DFT results

formula & space group & case & method & remark & result & experiment \\
\hline
chromous sulfide & P6_3/mmc & +2.4% biaxial strain in the (0001) plane & PBEsol+SOC & - & DOS within ~0.2 eV of EF 0.766 states/eV per atom; maximum atom-resolved spin moment 2.422 Bohr magnetons; largest absolute orbital contribution to an atom's magnetic moment 0.017 Bohr magnetons & unstrained CrS (C2/c): ordered moment 3.4 μB (for Cr, 77 K) \\
barium tungsten oxide (BaW2O6) & P-31m & - & DFT-PBEsol & without LO-TO splitting & highest optical phonon frequency at Γ 670 cm^-1 & - \\
silver vanadium trioxide & R-3 & - & hybrid DFT (HSE06) & - & calculated VBM–CBM gap 2.86 eV & - \\
strontium rhodium zinc nitride (Sr2RhZnN) & P4/mmm & - & WC & - & lowest Γ-point phonon frequency excluding acoustic modes (imaginary reported as negative) 49.82 cm^-1 & - \\
barium strontium hafnium oxide (BaSrHf2O6) & R3m & on the lattice of BaSrTi2O6 & BEEF-vdW & - & calculated minimum direct band gap 3.989 eV & - \\
CsIn3 & I-4m2 & -1.5% uniaxial strain along [001], other dimensions held & hybrid DFT (HSE06) & - & average distance from each atom to its closest neighbor 3.168 Å; shortest center-to-vertex distance in the Cs coordination polyhedron 3.964 Å; maximum first-shell Cs–neighbour separation r_max 4.640 Å & - \\
intermetallic V2PtNi3 & P4/mmm & - & DFT (LDA) & - & calculated VBM–CBM gap 0.00 eV & - \\
intermetallic Ta2Al3 & Cmcm & at 10 GPa & DFT (r2SCAN) & - & lattice parameter a 2.775 Å; b 25.36 Å; c 4.362 Å; ρ 9.583 g cm⁻³; average distance from each atom to its closest neighbor 2.597 Å; shortest center-to-vertex distance in the Ta coordination polyhedron 2.687 Å & - \\
C26H26Br2N2Te3 & P-1 & - & DFT (LDA) & doubtful: it includes the strain energy of another functional's geometry & formation enthalpy 0.02 eV per atom & - \\
intermetallic AgIn5 & P4/mmm & - & DFT-PBEsol & - & DOS within ~0.2 eV of EF 0.415 states/eV per atom & - \\
zirconium titanium cobalt germanide (Zr3TiCo4Ge4) & Pm & - & DFT (r2SCAN) & - & shortest center-to-vertex distance in the Zr coordination polyhedron 2.693 Å; maximum first-shell Zr–neighbour separation r_max 3.476 Å & - \\
hafnium niobium tin sulfide (HfNbSnS6) & R3 & - & rVV10 & - & average volume per atom 22.9 Å³ per atom & - \\
Ga4In3P6As & R3m & +2% biaxial strain in the (0001) plane & DFT-PBEsol & - & calculated minimum direct band gap 0.516 eV & - \\
C7Br5N & Pc & - & r²SCAN+D3(BJ) & doubtful & effective mass of electrons 1.76 m0 & - \\
cesium aluminum telluride (CsAlTe2) & Immm & - & MACE-MPA-0 (machine-learned potential) & - & formation enthalpy -0.85 eV per atom & - \\
C6H4F8N2O6 & P-1 & - & PBE0 & - & calculated minimum direct band gap 7.177 eV & - \\
Sr2Fe3O5 & Cmmm & spins ferromagnetic & hybrid DFT (HSE06) & - & magnetic moment per atom 1.20 μB per atom & - \\
Li2MgCdSb2 & P-4m2 & on the lattice of Li2MgCdBi2 & DFT (r2SCAN) & - & orientationally averaged effective hole mass (harmonic average) 0.201 m0; Voigt–Reuss–Hill shear modulus 24.74 GPa; VRH Young's modulus 58.17 GPa; second-order elastic constant C11 64.77 GPa; second-order elastic constant C12 9.46 GPa & - \\
HgCdSSe & Ima2 & - & DFT-PBEsol & - & average volume per atom 26.8 Å³ per atom & - \\
TaYN2O & P4mm & - & DFT (LDA) & doubtful: it relaxed to a cell whose proportions differ from the given one's by over 8%; without LO-TO splitting & highest optical phonon frequency at Γ 708 cm^-1 & - \\
Cr2NiAu & P4/mmm & +2.4% uniaxial strain along [110] & hybrid DFT (HSE06) & - & DOS within ~0.4 eV of EF 0.380 states/eV per atom; degree of spin polarisation around EF -10.46 %; maximum atom-resolved spin moment 3.910 Bohr magnetons & - \\
double perovskite YbNaCs2Cl6 & - & -2.4% biaxial strain in the (001) plane & hybrid DFT (HSE06) & - & effective mass of electrons 1.11 m0 & - \\
ordered In0.25Ga0.75P & P3m1 & - & mBEEF & - & average volume per atom 21.8 Å³ per atom & - \\
Au2Cs4SbP & Amm2 & - & rSCAN & - & orientationally averaged effective hole mass (harmonic average) 0.998 m0 & - \\
Al3AgAs2Se2 & P-4m2 & - & WC & - & orientationally averaged effective hole mass (harmonic average) 0.307 m0 & - \\
Pd3Hf & Pm-3m & - & PET-OMAD-S (machine-learned potential) & - & Voigt–Reuss–Hill shear modulus 90.97 GPa; VRH Young's modulus 232.8 GPa; second-order elastic constant C11 269.6 GPa; second-order elastic constant C12 129.4 GPa; second-order elastic constant C44 108.3 GPa; ν_VRH 0.280 & - \\
manganese ditelluride & P6_3mc & on the lattice of TiTe2 & r²SCAN+rVV10 & - & DOS within ~0.2 eV of EF 0.431 states/eV per atom; degree of spin polarisation around EF 75.83 %; maximum atom-resolved spin moment 3.618 Bohr magnetons & unstrained MnTe2 (pyrite, Pa-3): ordered moment 5 μB (for Mn) \\
intermetallic Ir2Ni & P-3m1 & -0.75% biaxial strain in the (11-20) plane & DFT (r2SCAN) & - & DOS within ~0.2 eV of EF 1.148 states/eV per atom; mean Fermi velocity ⟨vF⟩ 4.382 10⁵ m/s; E(ε) − E(0) 2.985 meV atom⁻¹; average in-plane stress (σxx + σyy)/2 (tensile > 0) -5.007 GPa & - \\
intermetallic Ba2SnBi5 & I4mm & - & HISS & - & calculated VBM–CBM gap 0.00 eV & - \\
SiGe3C & Imm2 & - & MACE-MPA-0 (machine-learned potential) & - & formation enthalpy 0.36 eV per atom & - \\
Li3BiO4 & P2/c & - & hybrid DFT (HSE06) & - & average volume per atom 10.2 Å³ per atom & - \\
intermetallic ZrFePd2 & I4/mmm & - & PBEsol+DMFT & - & largest persistent d-electron local moment in the paramagnet 2.378 Bohr magnetons; maximum instantaneous local moment of a d shell 2.607 Bohr magnetons & - \\